DFT results

Compound  Case  Theory  Remark  Result
am-Ga2O3  H atom (neighbours Ga at 1.79 Å (which has 4 O); nearest O at 1.94 and 2.21 Å) at interstitial H (charge 0; as H on metal; nearest metals Ga at 1.8 Å, Ga at 2.5 Å, Ga at 2.5 Å, Ga at 2.8 Å and Ga at 3.0 Å)  r2SCAN  a learned potential made the glass; this form is never the stable one in HSE06  isotropic hyperfine constant A_iso of ¹H 946 MHz; ¹H HFCC (smallest-magnitude principal component) 937 MHz; ¹H hyperfine interaction along the principal axis of second-strongest coupling 946 MHz; ¹H A-tensor principal value (largest by absolute value) 956 MHz
low-density a-InGaZnO4 (ρ = 5.53 g/cm³)  H atom (neighbours Ga at 1.61 Å (which has 3 O), In at 1.96 Å (4 O); nearest O at 2.59 and 2.63 Å) at an O vacancy holding one H (charge 0; as H on metal; the missing O was bonded to 1 In and 2 Ga; nearest metals Ga at 1.6 Å, In at 2.1 Å, Ga at 2.4 Å, In at 3.5 Å and Zn at 3.5 Å)  HSE06 on r²SCAN geometries  not checked against measurements; a learned potential made the glass; this form is never the stable one in HSE06  isotropic hyperfine constant A_iso of ¹H 3.7 MHz; ¹H HFCC (smallest-magnitude principal component) 2.3 MHz; ¹H hyperfine interaction along the principal axis of second-strongest coupling 3.2 MHz; ¹H A-tensor principal value (largest by absolute value) 5.8 MHz
a-InGaZnO (In:Ga:Zn = 2:1:2)  H atom (neighbours Zn at 1.68 Å (which has 4 O), Ga at 1.99 Å (4 O); nearest O at 2.15 and 2.41 Å) with the most spin in its sphere at interstitial H (charge 0; as H on metal; nearest metals Zn at 1.7 Å, Ga at 2.0 Å, In at 2.9 Å, In at 3.0 Å and Ga at 3.2 Å)  LAK on r²SCAN geometries  a learned potential made the glass; the structure isn't a minimum in HSE06; this form is never the stable one in HSE06  isotropic hyperfine constant A_iso of ¹H 759 MHz; ¹H HFCC (smallest-magnitude principal component) 756 MHz; ¹H hyperfine interaction along the principal axis of second-strongest coupling 760 MHz; ¹H A-tensor principal value (largest by absolute value) 762 MHz
a-InGaZnO (In:Ga:Zn = 1:1:4)  H atom (neighbours Zn at 1.67 Å (which has 3 O), Zn at 1.70 Å (4 O); nearest O at 2.57 and 2.63 Å) at interstitial H (charge 0; as H on metal; nearest metals Zn at 1.7 Å, Zn at 1.7 Å, Zn at 3.3 Å, Ga at 3.4 Å and In at 3.5 Å)  r2SCAN  a learned potential made the glass; the structure isn't a minimum in HSE06; this form is never the stable one in HSE06  isotropic hyperfine constant A_iso of ¹H 432 MHz; ¹H HFCC (smallest-magnitude principal component) 430 MHz; ¹H hyperfine interaction along the principal axis of second-strongest coupling 431 MHz; ¹H A-tensor principal value (largest by absolute value) 433 MHz
amorphous InGaO_x (In/Ga = 3/1)  H atom (neighbours Ga at 1.68 Å (which has 4 O), In at 1.88 Å (4 O); nearest O at 2.43 and 2.44 Å) at an O vacancy holding one H (charge 0; as H on metal; the missing O was bonded to 2 In and 1 Ga; nearest metals In at 2.0 Å, In at 2.1 Å, In at 3.4 Å, In at 3.5 Å and In at 3.7 Å)  LAK on r²SCAN geometries  not checked against measurements; a learned potential made the glass; this form is never the stable one in HSE06  isotropic hyperfine constant A_iso of ¹H 10.1 MHz; ¹H HFCC (smallest-magnitude principal component) 8.8 MHz; ¹H hyperfine interaction along the principal axis of second-strongest coupling 9.0 MHz; ¹H A-tensor principal value (largest by absolute value) 12.6 MHz
amorphous GaZnO_x (Ga/Zn = 5/1)  H atom (neighbours Ga at 1.55 Å (which has 3 O); nearest O at 2.71 and 2.76 Å) at an O vacancy holding one H (charge 0; as H on metal; the missing O was bonded to 3 Ga; nearest metals Ga at 1.9 Å, Ga at 1.9 Å, Ga at 2.0 Å, Ga at 3.6 Å and Zn at 3.7 Å)  LAK on r²SCAN geometries  not checked against measurements; a learned potential made the glass; this form is never the stable one in HSE06  isotropic hyperfine constant A_iso of ¹H 102 MHz; ¹H HFCC (smallest-magnitude principal component) 97.0 MHz; ¹H hyperfine interaction along the principal axis of second-strongest coupling 98.0 MHz; ¹H A-tensor principal value (largest by absolute value) 112 MHz
a-InGaZnO (In:Ga:Zn = 1:3:2)  H atom (neighbours Zn at 1.85 Å (which has 4 O); nearest O at 2.33 and 2.50 Å) with the most spin in its sphere at interstitial H (charge 0; as H on metal; nearest metals Zn at 1.9 Å, Zn at 2.5 Å, Ga at 2.5 Å, Zn at 2.7 Å and Ga at 3.0 Å)  HSE06 on r²SCAN geometries  a learned potential made the glass; the structure isn't a minimum in HSE06; this form is never the stable one in HSE06  isotropic hyperfine constant A_iso of ¹H 1135 MHz; ¹H HFCC (smallest-magnitude principal component) 1132 MHz; ¹H hyperfine interaction along the principal axis of second-strongest coupling 1135 MHz; ¹H A-tensor principal value (largest by absolute value) 1139 MHz
amorphous GaZnO_x (Ga/Zn = 2/1)  H atom (neighbours Ga at 1.66 Å (which has 3 O), Zn at 1.80 Å (3 O); nearest O at 2.51 and 2.71 Å) at an O vacancy holding one H (charge 0; as H on metal; the missing O was bonded to 2 Ga and 1 Zn; nearest metals Ga at 1.7 Å, Ga at 2.1 Å, Zn at 2.2 Å, Ga at 3.1 Å and Ga at 3.3 Å)  r2SCAN  not checked against measurements; a learned potential made the glass; it may ionize in a larger cell; this form is never the stable one in HSE06  isotropic hyperfine constant A_iso of ¹H 51.5 MHz; ¹H HFCC (smallest-magnitude principal component) 46.0 MHz; ¹H hyperfine interaction along the principal axis of second-strongest coupling 46.2 MHz; ¹H A-tensor principal value (largest by absolute value) 62.3 MHz
amorphous In-Zn oxide (In:Zn = 1:3)  H atom (neighbours Zn at 1.65 Å (which has 3 O); nearest O at 2.73 and 2.78 Å) at an O vacancy holding one H (charge 0; as H on metal; the missing O was bonded to 2 In and 2 Zn; nearest metals Zn at 2.0 Å, In at 2.1 Å, In at 2.4 Å, Zn at 3.0 Å and Zn at 3.1 Å)  HSE06 on r²SCAN geometries  not checked against measurements; a learned potential made the glass; this form is never the stable one in HSE06  isotropic hyperfine constant A_iso of ¹H 102 MHz; ¹H HFCC (smallest-magnitude principal component) 98.0 MHz; ¹H hyperfine interaction along the principal axis of second-strongest coupling 99.0 MHz; ¹H A-tensor principal value (largest by absolute value) 109 MHz
amorphous In-Ga-Zn oxide (In:Ga:Zn = 5:1:6)  H atom (neighbours Zn at 1.72 Å (which has 3 O), Zn at 1.79 Å (3 O); nearest O at 2.58 and 2.65 Å) with the most spin in its sphere at interstitial H (charge 0; as H on metal; nearest metals Zn at 1.7 Å, Zn at 1.8 Å, Ga at 2.9 Å, In at 3.0 Å and Zn at 3.1 Å)  HSE06 on r²SCAN geometries  a learned potential made the glass; the structure isn't a minimum in HSE06; this form is never the stable one in HSE06  isotropic hyperfine constant A_iso of ¹H 707 MHz; ¹H HFCC (smallest-magnitude principal component) 705 MHz; ¹H hyperfine interaction along the principal axis of second-strongest coupling 707 MHz; ¹H A-tensor principal value (largest by absolute value) 709 MHz
amorphous GaZnO_x (Ga/Zn = 1/5)  H atom (neighbours Zn at 1.77 Å (which has 4 O), Zn at 1.83 Å (3 O); nearest O at 2.49 and 2.50 Å) with the most spin in its sphere at interstitial H (charge 0; as H on metal; nearest metals Zn at 1.8 Å, Zn at 1.8 Å, Zn at 2.6 Å, Zn at 2.7 Å and Zn at 3.1 Å)  HSE06 on r²SCAN geometries  a learned potential made the glass; the structure isn't a minimum in HSE06; this form is never the stable one in HSE06  isotropic hyperfine constant A_iso of ¹H 796 MHz; ¹H HFCC (smallest-magnitude principal component) 794 MHz; ¹H hyperfine interaction along the principal axis of second-strongest coupling 796 MHz; ¹H A-tensor principal value (largest by absolute value) 799 MHz
a-InGaZnO (In:Ga:Zn = 4:2:3)  H atom (neighbours Zn at 1.75 Å (which has 3 O), In at 1.96 Å (3 O); nearest O at 2.61 and 2.67 Å) at an O vacancy holding one H (charge 0; as H on metal; the missing O was bonded to 2 In and 1 Zn; nearest metals In at 1.8 Å, Zn at 2.0 Å, In at 2.2 Å, In at 3.5 Å and Ga at 3.5 Å)  HSE06 on r²SCAN geometries  not checked against measurements; a learned potential made the glass; it may ionize in a larger cell; this form is never the stable one in HSE06  isotropic hyperfine constant A_iso of ¹H 370 MHz; ¹H HFCC (smallest-magnitude principal component) 366 MHz; ¹H hyperfine interaction along the principal axis of second-strongest coupling 367 MHz; ¹H A-tensor principal value (largest by absolute value) 375 MHz
a-InGaZnO (In:Ga:Zn = 2:3:1)  H atom (neighbours In at 1.98 Å (which has 5 O), In at 2.00 Å (5 O); nearest O at 2.46 and 2.60 Å) at an O vacancy holding one H (charge 0; as H on metal; the missing O was bonded to 1 In and 2 Ga; nearest metals Ga at 1.8 Å, Ga at 1.9 Å, In at 2.2 Å, Ga at 3.5 Å and Ga at 3.8 Å)  LAK on r²SCAN geometries  not checked against measurements; a learned potential made the glass; this form is never the stable one in HSE06  isotropic hyperfine constant A_iso of ¹H 74.6 MHz; ¹H HFCC (smallest-magnitude principal component) 70.7 MHz; ¹H hyperfine interaction along the principal axis of second-strongest coupling 71.6 MHz; ¹H A-tensor principal value (largest by absolute value) 81.4 MHz
amorphous InGaO_x (In/Ga = 1/5)  H atom (nearest O at 0.994 and 2.52 Å; its O has Ga at 1.86 Å (which has 5 O), In at 2.14 Å (5 O)) at interstitial H (charge 0; as a hydroxyl; nearest metals Ga at 2.1 Å, Ga at 2.4 Å, In at 2.7 Å, Ga at 2.7 Å and Ga at 3.3 Å)  HSE06 on r²SCAN geometries  not checked against measurements; a learned potential made the glass; this form is never the stable one in HSE06  isotropic hyperfine constant A_iso of ¹H -15.8 MHz; ¹H HFCC (smallest-magnitude principal component) 28.5 MHz; ¹H hyperfine interaction along the principal axis of second-strongest coupling -35.1 MHz; ¹H A-tensor principal value (largest by absolute value) -40.8 MHz
amorphous InGaO_x (In/Ga = 1/1)  H atom (no metal; nearest O at 2.08 and 2.45 Å; H at 0.760 Å) at an O vacancy holding two H (charge +1; as H2; the missing O was bonded to 1 In and 2 Ga; nearest metals Ga at 1.8 Å, In at 2.1 Å, Ga at 3.0 Å, Ga at 3.0 Å and Ga at 3.2 Å)  HSE06 on r²SCAN geometries  not checked against measurements; a learned potential made the glass; it may ionize in a larger cell; this form is never the stable one in HSE06  isotropic hyperfine constant A_iso of ¹H 73.8 MHz; ¹H HFCC (smallest-magnitude principal component) 71.5 MHz; ¹H hyperfine interaction along the principal axis of second-strongest coupling 72.6 MHz; ¹H A-tensor principal value (largest by absolute value) 77.2 MHz
amorphous GaZnO_x (Ga/Zn = 1/1)  H atom (neighbours Zn at 1.67 Å (which has 3 O), Zn at 1.90 Å (4 O); nearest O at 2.24 and 2.54 Å) at interstitial H (charge 0; as H on metal; nearest metals Zn at 1.7 Å, Zn at 1.9 Å, Ga at 3.1 Å, Zn at 3.4 Å and Ga at 3.6 Å)  r2SCAN  a learned potential made the glass; the structure isn't a minimum in HSE06; this form is never the stable one in HSE06  isotropic hyperfine constant A_iso of ¹H 694 MHz; ¹H HFCC (smallest-magnitude principal component) 691 MHz; ¹H hyperfine interaction along the principal axis of second-strongest coupling 692 MHz; ¹H A-tensor principal value (largest by absolute value) 698 MHz
amorphous In-Zn oxide (In:Zn = 2:1)  H that isn't a hydroxyl's at an O vacancy holding one H (charge 0; with one electron trapped on metals)  HSE06 on r²SCAN geometries  not checked against measurements; a learned potential made the glass; such forms are almost never the stable ones; most sites may ionize in a larger cell; some sites aren't minima in HSE06  mean ¹H A_iso over 4 sites 71 MHz; lowest ¹H Fermi contact hyperfine coupling among 4 sites 25 MHz; A_iso(¹H) (maximum of 4 sites) 178 MHz; site-to-site variation in the isotropic ¹H hyperfine coupling (1σ, 4 sites) 72 MHz
a-InGaZnO (In:Ga:Zn = 1:2:1)  H atom (neighbours Ga at 1.71 Å (which has 3 O); nearest O at 2.25 and 2.35 Å) with the most spin in its sphere at interstitial H (charge 0; as H on metal; nearest metals Ga at 1.7 Å, Ga at 2.7 Å, In at 2.9 Å, Ga at 3.0 Å and Ga at 3.1 Å)  r2SCAN  a learned potential made the glass; this form is never the stable one in HSE06  isotropic hyperfine constant A_iso of ¹H 946 MHz; ¹H HFCC (smallest-magnitude principal component) 938 MHz; ¹H hyperfine interaction along the principal axis of second-strongest coupling 943 MHz; ¹H A-tensor principal value (largest by absolute value) 956 MHz
a-InGaZnO (In:Ga:Zn = 3:2:1)  H atom (neighbours Ga at 1.76 Å (which has 2 O), In at 2.00 Å (5 O), In at 2.35 Å (5 O); nearest O at 2.55 and 2.72 Å) at an O vacancy holding one H (charge 0; as H on metal; the missing O was bonded to 2 In and 1 Ga; nearest metals Ga at 1.9 Å, In at 2.0 Å, In at 2.3 Å, Ga at 3.3 Å and Zn at 3.4 Å)  r2SCAN  not checked against measurements; a learned potential made the glass; it may ionize in a larger cell; this form is never the stable one in HSE06  isotropic hyperfine constant A_iso of ¹H 85.4 MHz; ¹H HFCC (smallest-magnitude principal component) 80.3 MHz; ¹H hyperfine interaction along the principal axis of second-strongest coupling 81.1 MHz; ¹H A-tensor principal value (largest by absolute value) 94.8 MHz
amorphous GaZnO_x (Ga/Zn = 1/2)  H atom (neighbours Ga at 1.66 Å (which has 4 O), Zn at 1.78 Å (3 O); nearest O at 2.56 and 2.65 Å) at an O vacancy holding one H (charge 0; as H on metal; the missing O was bonded to 2 Ga and 1 Zn; nearest metals Zn at 1.9 Å, Ga at 2.0 Å, Ga at 2.0 Å, Zn at 2.5 Å and Ga at 3.3 Å)  HSE06 on r²SCAN geometries  not checked against measurements; a learned potential made the glass; it may ionize in a larger cell; this form is never the stable one in HSE06  isotropic hyperfine constant A_iso of ¹H 45.4 MHz; ¹H HFCC (smallest-magnitude principal component) 37.0 MHz; ¹H hyperfine interaction along the principal axis of second-strongest coupling 39.8 MHz; ¹H A-tensor principal value (largest by absolute value) 59.5 MHz
a-InGaZnO (In:Ga:Zn = 4:1:1)  H atom (neighbours Zn at 1.81 Å (which has 4 O); nearest O at 1.86 and 2.51 Å) with the most spin in its sphere at interstitial H (charge 0; as H on metal; nearest metals Zn at 1.8 Å, Zn at 2.3 Å, Zn at 2.3 Å, Ga at 2.3 Å and Ga at 2.5 Å)  r2SCAN  a learned potential made the glass; the structure isn't a minimum in HSE06; this form is never the stable one in HSE06  isotropic hyperfine constant A_iso of ¹H 914 MHz; ¹H HFCC (smallest-magnitude principal component) 912 MHz; ¹H hyperfine interaction along the principal axis of second-strongest coupling 913 MHz; ¹H A-tensor principal value (largest by absolute value) 917 MHz
amorphous In-Zn oxide (In:Zn = 1:5)  H atom (neighbours Zn at 1.67 Å (which has 4 O), Zn at 1.74 Å (3 O); nearest O at 2.39 and 2.40 Å) with the most spin in its sphere at interstitial H (charge 0; as H on metal; nearest metals Zn at 1.7 Å, Zn at 1.7 Å, Zn at 2.4 Å, Zn at 2.5 Å and Zn at 2.9 Å)  r2SCAN  a learned potential made the glass; the structure isn't a minimum in HSE06; this form is never the stable one in HSE06  isotropic hyperfine constant A_iso of ¹H 633 MHz; ¹H HFCC (smallest-magnitude principal component) 632 MHz; ¹H hyperfine interaction along the principal axis of second-strongest coupling 633 MHz; ¹H A-tensor principal value (largest by absolute value) 634 MHz
a-InGaZnO (In:Ga:Zn = 1:3:6)  H atom (neighbours Ga at 1.61 Å (which has 4 O), Zn at 1.81 Å (4 O); nearest O at 2.32 and 2.48 Å) at an O vacancy holding one H (charge 0; as H on metal; the missing O was bonded to 1 Ga and 3 Zn; nearest metals Zn at 1.5 Å, Ga at 2.1 Å, Zn at 2.6 Å, Zn at 3.1 Å and Ga at 3.2 Å)  LAK on r²SCAN geometries  not checked against measurements; a learned potential made the glass; this form is never the stable one in HSE06  isotropic hyperfine constant A_iso of ¹H 7.4 MHz; ¹H HFCC (smallest-magnitude principal component) 6.1 MHz; ¹H hyperfine interaction along the principal axis of second-strongest coupling 6.5 MHz; ¹H A-tensor principal value (largest by absolute value) 9.5 MHz
a-InGaZnO (In:Ga:Zn = 2:1:3)  H that isn't a hydroxyl's at interstitial H (charge 0; with a neutral H atom or a hole on O)  HSE06 on r²SCAN geometries  a learned potential made the glass; such forms are almost never the stable ones; most sites ionize in HSE06  mean ¹H A_iso over 4 sites 732 MHz; lowest ¹H Fermi contact hyperfine coupling among 4 sites 563 MHz; A_iso(¹H) (maximum of 4 sites) 1000 MHz; site-to-site variation in the isotropic ¹H hyperfine coupling (1σ, 4 sites) 210 MHz
amorphous InGaO_x (In/Ga = 2/1)  H atom (neighbours Ga at 1.83 Å (which has 4 O), In at 2.03 Å (4 O), In at 2.43 Å (5 O); nearest O at 2.47 and 2.56 Å) at an O vacancy holding one H (charge 0; as H on metal; the missing O was bonded to 2 In and 1 Ga; nearest metals Ga at 1.9 Å, In at 2.2 Å, In at 2.3 Å, In at 3.4 Å and In at 3.5 Å)  LAK on r²SCAN geometries  not checked against measurements; a learned potential made the glass; this form is never the stable one in HSE06  isotropic hyperfine constant A_iso of ¹H 25.9 MHz; ¹H HFCC (smallest-magnitude principal component) 23.2 MHz; ¹H hyperfine interaction along the principal axis of second-strongest coupling 24.0 MHz; ¹H A-tensor principal value (largest by absolute value) 30.4 MHz